First-principles data

amorphous gallium zinc oxide with an atomic Ga:Zn ratio of 1:5, Ga atom (bonded to 4 O; to 5 O without the defect; 3.33 Å from the defect) at interstitial H (charge -1; as a hydroxyl; nearest metals Zn at 2.5 Å, Zn at 2.6 Å, Zn at 2.7 Å, Zn at 2.8 Å and Zn at 2.9 Å); HSE06 on r²SCAN geometries (remark: such values missed their lab check; a learned potential made the glass; metals trap two of the electrons, and in HSE06 such forms are almost never as stable as charge +1; includes a lasting rearrangement of the glass); quadrupole coupling C_Q of ⁷¹Ga 20.4 MHz
Si in #227, Mn_i at the undissociated 60° dislocation core, Burgers vector 1/2⟨110⟩, line along ⟨110⟩, glide plane (111), core structure: glide set, with a 5/7 ring and its core atoms paired along the line, one defect per 15.4 Å of line; r²SCAN (remark: this method missed its lab check; the clean dislocation would itself be charged); binding energy to the dislocation (positive if they attract, charge +1) 0.59 eV
added Be atom in a-Cu50Ta50, initial guess: largest voids, structure relaxed, mean across sites; PBEsol on r²SCAN geometries (remark: not checked against measurements; a learned potential made the glass); solution energy (against bulk Be) -0.14 eV; solution energy at the easiest hop's saddle (against bulk Be) 0.56 eV
ZrSi2 in #63, V_Zr–P complex, P neighbors: 2 Si + 5 Zr, one Si relocated (Si site → Zr site), incl. vacancy formation energy, μ(P) from P2(g), μ(Zr) from elemental Zr; PBEsol on rescaled r²SCAN geometries (remark: not checked against measurements); solution energy (without zero-point energy) 2.85 eV; solution energy (with zero-point energy from r2SCAN) 2.88 eV
Si4O5N2/Si(001) stack, N atom (bonded to 3 Si at 1.72 to 1.77 Å; 3.3 Å from the defect's centre; 4.0 Å into the amorphous Si4O5N2 from the interface) at an N dangling bond (backed by two Si) with S in place of the N (charge 0; 4.0 Å into the amorphous Si4O5N2 from the interface) in a stack; HSE06 ΔSCF (remark: atoms' shifts narrowly missed their lab check; one small model of the interface); core-level N 1s binding-energy shift (relative to the mean line inside the amorphous Si4O5N2 without the defect) 0.01 eV
Co-doped Σ5 (001) twist grain boundary of fcc Ir, substitutional solute on the Ir site, 1.35 atoms nm⁻²; LDA + Landauer transport (remark: the same calculation in r2SCAN missed its lab check on pure metals' clean boundaries; what a magnetic solute adds depends strongly on the functional; the functionals differ on the solute's moment; may not be converged); specific resistance of one spin channel alone (spin up) 1.23 fΩ m²; specific resistance of one spin channel alone (spin down) 1.21 fΩ m²
amorphous form of Ga2O3, Ga atom (bonded to 4 O; 3.34 Å from the defect) at interstitial H (charge -1; as H on metal; nearest metals Ga at 1.7 Å, Ga at 1.9 Å, Ga at 2.8 Å, Ga at 3.2 Å and Ga at 3.3 Å); HSE06 on r²SCAN geometries (remark: such values missed their lab check; a learned potential made the glass; usually not the lowest form at this charge); quadrupole coupling C_Q of ⁷¹Ga -21.4 MHz
H3PO4-mediated Zr–O bond scission in the ZrO2 model cluster Zr(OH)F2-OZr(OH)3 in water, 3 further explicit waters, etchant at 1 mol/L, a second alternative to the lowest path found, a path on which the metal first binds the new group; ωB97M-V/C-PCM//B3LYP-D4 (remark: this method missed its lab check; the metal has fewer neighbors than in many solids, so may react far more easily than its film; the metal may hold too few waters; ωB97M-V's barriers on metals are below measured ones; forms with a further bridge, which can be much lower, were left out); Gibbs energy barrier at 25 °C (largest rise from the reactants or any minimum reached first) 84.4 kJ/mol
zircon (ZrSiO4), F incorporated on the O sublattice (F_{O}), charge 0, spin 1/2, about Cs symmetry, nucleus: Zr with 7 O at 2.12 to 2.34 Å, with the most spin; HSE (remark: hardly checked against measurements for such a metal; this charge is never the stable one; much of the isotropic part may be the PAW potential's error; the isotropic part is numerically unsure by about 3 MHz; the orbital term is left out, and may be large; the isotropic part lacks core polarization); isotropic ⁹¹Zr hyperfine coupling a 119 MHz
α-cristobalite SiO2(101) at a single-silanol coverage of 4.9 groups/nm², etch step (*O)SnF3 + HF(g) + H2O(g) → *OH + H2O(g) + SnF4(g) (HF breaking the last Sn-O back bond, with H2O as the proton's relay; once the site has reacted with 2 HF; Sn in place of the reacting Si atom; the site also has a dative bond to *OH), A_cell = 1.63 nm²; RPBE//r²SCAN+rVV10 (remark: r2SCAN+rVV10 missed its lab check on barriers; a barrierless path may exist; a higher saddle may lie on the way; the saddle covers only a later part of the step); transition-state energy (relative to the separated reactants) 0.64 eV
gas-phase protolysis Al(CH3CH(CH3)O)(CH3)2 + CH3SH → Al(CH3S)(CH3)2 + CH3CH(CH3)OH; PW6B95-D3(BJ)//ωB97X-D3(BJ) (remark: the same calculation in ωB97M-V missed its lab check on activation energies; the saddle lies below the separated products); activation enthalpy at 298 K (from separated reactants, singlet path) -23.4 kJ/mol
gaseous NiF(dmap), name: (1-dimethylamino-2-propoxo)fluoronickel; binary-encounter-Bethe (BEB) theory on Hartree-Fock orbitals with an ωB97M-V threshold (remark: not checked against measurements; its ionization threshold is unsure); total electron-impact ionization cross section at 10 eV 0.0526 Å²; total electron-impact ionization cross section at 12 eV 0.274 Å²; total electron-impact ionization cross section at 15 eV 1.18 Å²
amorphous indium zinc oxide with an atomic In:Zn ratio of 1:5, Zn atom (bonded to 4 O at 1.93 to 2.06 Å) (the lower in coupling of 2 such), defect-free, melt-quenched sample 4; HSE06 on r²SCAN geometries (remark: such values missed their lab check; a learned potential made the glass); quadrupole coupling C_Q of ⁶⁷Zn 17.2 MHz
4H-SiC, P incorporated on the C sublattice next to Sc incorporated on the Si sublattice (P_{C}–Sc_{Si}), 4H polytype, charge +1, spin 1/2, on the quasi-cubic site of C and the quasi-cubic site of Si, about Cs symmetry, nucleus: Si with 4 C at 1.86 to 1.88 Å, 1.86 Å from the atom with the most spin, mean of 2 alike; r²SCAN on HSE06 geometries; net spin on the atom (in its Voronoi cell) -0.002 electrons
TiSi in #62, Be_{i} diffusion, axes b < c < a; RPBE on r²SCAN geometries (remark: not checked against measurements); migration barrier (along [010]) 2.06 eV; migration barrier (in all three dimensions) 2.46 eV; solution energy at the highest saddle (against bulk Be) 3.96 eV
Si substituting for Co at the coincidence interface of B20 CoSi(001) with TiN(001), antisite in place of Co, 0.9 Å away from the interface plane, areal density one antisite per 0.77 nm², 4:9 cell matching, rotation angle 0°, TiN in-plane strains of -2.4% and -2.4%; r²SCAN (remark: not checked against measurements; an idealized interface, with no sites tried inside the TiN; r2SCAN probably overstates its magnetism; the host has moments that may be an artifact; the interface was relaxed in a higher electronic state); segregation energy from a substitutional site in bulk CoSi (negative if bound) -1.34 eV